{"formula": "BaTi2As2O", "sg": "P4/mmm, tetragonal", "xc": "r²SCAN", "DOS at E_F [per eV per atom]": 0.24}
{"formula": "V4C", "sg": "I4_1/amd, tetragonal", "xc": "r²SCAN", "CIELAB lightness L*": 80, "CIE a*": 1, "color parameter b*": -1, "metric chroma C*_ab": 1}
{"formula": "Y2RhPd", "sg": "P4/mmm, tetragonal", "xc": "r²SCAN", "average Bader volume of Y [Å3]": 15.0, "average Bader volume of Rh [Å3]": 26.2, "average Bader volume of Pd [Å3]": 26.4}
{"formula": "YMg4Pd2", "sg": "P4_2/mnm, tetragonal", "xc": "r²SCAN", "DOS at E_F [per eV per atom]": 0.47}
{"formula": "Li2Sb4S7", "sg": "P-1, triclinic", "xc": "r2SCAN+rVV10", "average Bader volume of Li [Å3]": 4.1, "average Bader volume of Sb [Å3]": 21.8, "average Bader volume of S [Å3]": 30.2}
{"formula": "Ni4CoFeS8", "sg": "F-43m, cubic", "xc": "r²SCAN", "magnetisation μ_0M [T]": 0.13, "spin polarization at E_F [%]": -64}
{"formula": "Cu14InGa", "sg": "P4/mmm, tetragonal", "xc": "r²SCAN", "average Bader volume of Cu [Å3]": 11.9, "average Bader volume of In [Å3]": 15.2, "average Bader volume of Ga [Å3]": 13.2}
{"formula": "CaMnPtGe2", "sg": "I-4m2, tetragonal", "xc": "r²SCAN", "modulus of the manganese nuclear quadrupole coupling e²Qq/h [MHz]": 4.86, "maximum manganese nuclear quadrupole resonance (NQR) frequency [MHz]": 1.29, "EFG V_zz (Ge) [×10²¹ V/m²]": -8.70, "Ge-site field-gradient asymmetry parameter": 0.16, "modulus of the germanium nuclear quadrupole coupling e²Qq/h [MHz]": 41.3, "maximum germanium nuclear quadrupole resonance (NQR) frequency [MHz]": 6.86}
{"formula": "SrCuRuO5", "sg": "C2/c", "xc": "r2SCAN+U", "calculated E_g [eV]": 0.00}
{"formula": "Ce2Ni3BeSi4", "sg": "P-4m2", "xc": "r²SCAN", "3p-projected electron count per Si site in the occupied bands": 2.8, "silicon 3p band centre (filled states only, Fermi level at zero) [eV]": -3.39}
{"formula": "HfSbTe", "sg": "Immm, orthorhombic", "xc": "r2SCAN+rVV10", "⟨ε_2^inter⟩ (800–2500 nm)": 21}
{"formula": "Mg14ZnMnO16", "sg": "Pmmm, orthorhombic", "xc": "r2SCAN+U", "net magnetic moment μ [μ_B/atom]": 0.00}
{"formula": "AuInAl", "sg": "P4/nmm", "xc": "r²SCAN", "Au 5d PDOS at E_F (states/eV/Au atom)": 0.051, "In 5s PDOS at E_F (states/eV/In atom)": 0.051, "In 5p PDOS at E_F (states/eV/In atom)": 0.32, "Al 3p PDOS at E_F (states/eV/Al atom)": 0.28}
{"formula": "InSiSe3", "sg": "P-31m", "xc": "r2SCAN+rVV10", "first-order pressure coefficient of the electronic gap [meV/GPa]": -58.5, "calculated derivative of the band gap with respect to ln V [eV]": 1.52, "calculated hydrostatic deformation potential of the lowest direct gap (dE/d ln V) [eV]": -1.25, "bulk modulus [GPa]": 26.0}
{"formula": "Cs4Bi2S5", "sg": "Cm, monoclinic", "xc": "r2SCAN+rVV10", "minimum Bi–S interatomic distance [Å]": 2.49, "minimum Cs–S interatomic distance [Å]": 3.37}
{"formula": "BaAg2SnGe", "sg": "I4mm", "xc": "r²SCAN", "(ρλ)_max (worst transport axis) [×10⁻¹⁶ Ω m²]": 18.7}
{"formula": "La2Rh3Cu7", "sg": "P2/m, monoclinic", "xc": "r²SCAN", "3d-projected electron count per Cu site in the occupied bands": 9.7, "copper 3d band centre (filled states only, Fermi level at zero) [eV]": -3.02}
{"formula": "AuF", "sg": "I4_1/amd, tetragonal", "xc": "r²SCAN", "average net Bader charge per Au atom [e]": 0.57, "average net Bader charge per F atom [e]": -0.57}
{"formula": "CaCrP2O7", "sg": "P-1, triclinic", "xc": "r2SCAN+U", "3d-projected electron count per Cr site in the occupied bands": 4.4, "barycentre of the filled part of the Cr 3d band referenced to the valence band edge E_v [eV]": -1.24, "3p-projected electron count per P site in the occupied bands": 1.1, "barycentre of the filled part of the P 3p band referenced to the valence band edge E_v [eV]": -7.13, "2p-projected electron count per O site in the occupied bands": 5.1, "barycentre of the filled part of the O 2p band referenced to the valence band edge E_v [eV]": -4.85}
{"formula": "Na2HgCl4", "sg": "Cmmm, orthorhombic", "xc": "r2SCAN+rVV10", "electron effective mass [m₀]": 0.54}
{"formula": "YPdCuGa2", "sg": "I-4m2, tetragonal", "xc": "r²SCAN", "EFG V_zz (Pd) [×10²¹ V/m²]": -1.38, "Pd-site field-gradient asymmetry parameter": 0.00, "modulus of the palladium nuclear quadrupole coupling e²Qq/h [MHz]": 22.0, "maximum palladium nuclear quadrupole resonance (NQR) frequency [MHz]": 6.61, "EFG V_zz (Cu) [×10²¹ V/m²]": 0.34, "Cu-site field-gradient asymmetry parameter": 0.00}
{"formula": "ScNi8", "sg": "I4/mmm, tetragonal", "xc": "r²SCAN", "(ρλ)_max (worst transport axis) [×10⁻¹⁶ Ω m²]": 10.7, "spin polarisation of the current [%]": 35}
{"formula": "Ti2Nb6Pt", "sg": "C2/m", "xc": "r²SCAN", "bare Drude plasma energy [eV]": 3.85, "minimum principal-axis bare plasma energy ħω_p,min [eV]": 3.70, "lowest bulk plasmon energy [eV]": 13.14, "−ε_1/ε_2 at 633 nm": 0.31, "opaque-surface solar absorptance α_sol [%]": 32, "visible light transmission (VLT) through a 10 nm film [%]": 16}
{"formula": "SrSbAs", "sg": "P2_1/m, monoclinic", "xc": "r2SCAN+rVV10", "5s-projected electron count per Sb site in the occupied bands": 1.7, "antimony 5s band centre (filled states only, Fermi level at zero) [eV]": -9.67, "5p-projected electron count per Sb site in the occupied bands": 3.3, "4s-projected electron count per As site in the occupied bands": 1.7, "arsenic 4s band centre (filled states only, Fermi level at zero) [eV]": -10.46, "4p-projected electron count per As site in the occupied bands": 4.4}